{"formula": "monoclinic Bi(IO3)(SO4)", "sg": "P21/c, #14", "case": "start: r²SCAN", "xc": "G0W0@r2SCAN", "min. Eg^dir (G0W0, r2SCAN start) [eV]": 5.29, "direct QP gap minus fundamental QP gap (G_0W_0 from r2SCAN) [eV]": 0.03}
{"formula": "triclinic Cs2LuGaO4", "sg": "P1, #1", "xc": "r2SCANh", "εs": 11}
{"formula": "hexagonal TiO", "sg": "P63/mmc, #194", "xc": "r2SCAN+U", "heat of formation [eV atom⁻¹]": -2.5, "lab value": "TiO (cubic, Fm-3m): formation enthalpy -519 kJ/mol (298 K)"}
{"formula": "rhombohedral Na3VOS3", "sg": "R3m, #160", "xc": "the Bethe-Salpeter equation for an X-ray absorption spectrum (on r2SCAN's bands)", "BSE absorption cross-section at the first O K-edge peak [Mb]": 2.52}
{"formula": "NaAlTi7O16", "sg": "Pmm2", "xc": "B3LYP", "remark": "without LO-TO splitting", "highest-frequency Γ mode without LO–TO splitting [cm-1]": 829}
{"formula": "patronite VS4", "xc": "HSE06 hybrid DFT", "theoretical direct band gap [eV]": 2.63, "lab value": "band gap 1.0 eV (approximate)"}
{"formula": "rhombohedral W2TeS3", "sg": "R3m, #160", "xc": "r2SCAN+rVV10", "theoretical direct band gap [eV]": 1.60}
{"formula": "hexagonal Ac5Sn3O", "sg": "P63/mcm, #193", "xc": "r2SCAN+rVV10", "volume per atom [Å³ per atom]": 32}
{"formula": "La3CuNi2O9", "sg": "P-3c1", "xc": "r2SCAN meta-GGA", "shear modulus G [GPa]": 68, "elastic modulus [GPa]": 180}
{"formula": "rhombohedral Y4P2S", "sg": "R-3m, #166", "xc": "r2SCAN meta-GGA", "hyperbolic window width ΔE [eV]": 0.00, "chroma": 14, "lightness in CIE L*a*b* colour space": 62, "CIELAB a*": 12, "b* component in CIE L*a*b* color space": 7, "lowest principal plasma energy [eV]": 1.58}
{"formula": "tetragonal Bi2O3", "sg": "P-421c, #114", "case": "wavelength: 355, thickness: 2000, diameter: 50, bias: 3, gap: HSE06, bands: semilocal", "xc": "HSE06, with r2SCAN's spin-orbit correction", "theoretical photodiode band gap [eV]": 2.51}
{"formula": "LiNbO3-type MgTiO3", "sg": "R3c, #161", "xc": "r2SCAN+U", "theoretical band gap Eg [eV]": 4.0, "lab value": "MgTiO3 (R-3): band gap 3.7 eV (298 K)"}